First-principles data

Calculations on CaIr₂O₅ (space group No. 58) (compare: mixture) with PBEsol against the same mixture relaxed again yield a PBEsol decomposition energy ΔE_decomp (compound minus competing-phase mixture) of 32 meV atom⁻¹.
Calculations on Nb₅Si₃ (space group No. 140) (compare: mixture) with PBEsol against the same mixture relaxed again yield a PBEsol decomposition energy ΔE_decomp (compound minus competing-phase mixture) of -55 meV atom⁻¹.